Simulation summary

- ErBiO<sub>3</sub> in Ibca: r2SCAN+rVV10 average volume per atom 15.6 A^3/atom
- ThFe<sub>2</sub>Ge<sub>2</sub> in I4/mmm: r²SCAN average volume per atom 17.6 A^3/atom
- TaNb<sub>2</sub>B<sub>4</sub> in Immm, N<sub>i</sub> center: r²SCAN E<sub>bind</sub> (single N interstitial) -1.53 eV, lattice volume expansion due to a single nitrogen interstitial 8.0 Å³, Δμ<sub>tot</sub> of the cell upon incorporation of a single N atom 0.00 μ_B
- Sr<sub>3</sub>Ag<sub>8</sub> in Immm: r²SCAN formation energy -0.20 eV/atom
- ZrNbAg in P4/nmm, (001) surface, slab: large: RPBE DFT (RPBE) adsorption energy for F* -1.007 eV
- ilmenite-type ZnSnO<sub>3</sub>, V<sub>O</sub> (q = 0) center: HSE vacancy-induced change in total magnetic moment 0.00 μ_B
- PuNi2Si2 in I4/mmm: r2SCAN+rVV10 formation energy -0.74 eV/atom
- Ti<sub>5</sub>ZnSb<sub>2</sub> in I4/mcm: r²SCAN mass per unit volume 6.48 g/cm³, formation energy with respect to competing phases -11 meV atom⁻¹, E<sub>coh</sub> per atom 4.25 eV/atom, D(E<sub>F</sub>) 0.69 per eV per atom
- HfWO<sub>4</sub> in P2/c: r²SCAN mass per unit volume 9.93 g/cm³, formation energy with respect to competing phases 208 meV atom⁻¹, E<sub>coh</sub> per atom 7.04 eV/atom
- ZnGa<sub>2</sub>GeN<sub>4</sub> in Pmn2<sub>1</sub>: HSE N<sub>v</sub>*K* (electrons, HSE06) 1, smallest principal electron effective mass (HSE06) 0.21 mₑ, m<sub>e</sub>* (HSE06, heaviest direction) 0.23 mₑ, minimum vertical separation between the two lowest conduction bands near the CBM (HSE06) 2.44 eV, assured electron Fermi-surface complexity factor N<sub>v</sub>*K* at the HSE06 level 1, assured DOS mass m<sub>d</sub>* for electrons from HSE06 0.21 mₑ
- YSi<sub>3</sub> in I4/mmm: r²SCAN formation energy -0.32 eV/atom
- CoRhAs in Pnma: r²SCAN mass per unit volume 10.13 g/cm³, formation energy with respect to competing phases 115 meV atom⁻¹, E<sub>coh</sub> per atom 4.60 eV/atom, D(E<sub>F</sub>) 0.52 per eV per atom